Simulation summary

According to r²SCAN, a Hf dopant on a Zr site (Hf_Zr) (14-fold site) in NiZr6Te2 (#189) (16.7% Hf doping) has a density of states within about 0.4 eV of the Fermi level of 0.602 states/eV per atom.